We ran M08-SO on Cd3Pb4S3Se4 (space group Cm, No. 8) and found that its calculated band gap E_g is 3.01 eV.

When Cd2HgSeTe2 (space group Cmc21) is calculated with TM (remark: doubtful: it includes the strain energy of another functional's geometry), the E_form is -0.28 eV atom⁻¹.

When Mn4Fe2PtNi3 (space group P4mm) is calculated with r²SCAN (remark: doubtful: it relaxed to a cell whose proportions differ from the given one's by over 8%), the mean atomic volume is 13.0 Å^3/atom.

We ran r²SCAN on ordered YPt2Ge1.5Si0.5 (space group P-4m2, No. 115) and found that its average DOS within approximately ±0.4 eV of the Fermi level is 0.443 states/eV per atom.

When La7Sr (space group Immm, No. 71) is calculated with r²SCAN, the mean atomic volume is 39.5 Å^3/atom.

When PuNTe (space group P4/nmm, No. 129) is calculated with rVV10+SOC, the average DOS within approximately ±0.4 eV of the Fermi level is 1.426 states/eV per atom, the highest spin moment of any atom is 3.688 μ_B and the largest single-atom μ_orb (magnitude) is 1.616 μ_B.

We ran HSE06 on LiNbO3-type ZnGeO3 (space group R3c, No. 161) and found that its calculated widest DOS gap near the Fermi level E_F is 3.682 eV and its calculated ε(lowest unoccupied) − ε(highest occupied) is 3.682 eV.

When the (010) facet of InScYN3 (space group Pmmn, No. 59) (9.4 Å thick) is calculated with SCAN+rVV10, the conduction band minimum below the vacuum level is 2.40 eV.

When the (110) surface of Sc5CoAg4 (space group P4/mmm) (6.9 Å film) is calculated with BEEF-vdW (remark: doubtful: it includes the strain energy of another functional's geometry), the γ_surf is 1.18 J/m2.

When the (110) facet of wolframite-type MoZnO4 (3.6 Å thick) is calculated with r²SCAN, the conduction band minimum below the vacuum level is 4.25 eV.

When an ultrathin sheet of ordered In0.5Ga0.5S0.5Se0.5 (space group Cm, No. 8) (3 layers thick) is calculated with rev-vdW-DF2 (remark: doubtful), the conduction band minimum below the vacuum level is 4.33 eV.

When substitutional aluminum on the silicon site (site 3 of 6) in GeSi3C (space group R3m, No. 160) (1 in every 18 substituted) is calculated with r²SCAN, the average DOS within approximately ±0.4 eV of the Fermi level is 0.106 states/eV per atom.

When CaAu4Al8 (space group I4/mmm) is calculated with PBEsol, the mean atomic volume is 17.3 Å^3/atom.

When neutral silicon on the copper site in Cu2ScSi (space group Cmcm, No. 63) (32-atom supercell, referenced to the pure elements) is calculated with PBEsol, the formation enthalpy is -0.35 eV.

We ran OFR2 on a neutral B interstitial in Hf2AgCu (space group P4mm) (32-atom cell, from the pure elements) (remark: doubtful: it includes the strain energy of another functional's geometry) and found that its formation enthalpy is 0.37 eV.

We ran PBEsol on ordered Sc0.5In0.25Al0.25N (space group P4/mmm, No. 123) and found that its Debye temperature from elastic wave velocities is 749.4 K.